intermetallic Cu2GaBi (P-6m2), lead replacing bismuth, 1 in 8 by DFT-PBEsol -> substitution energy 0.2 eV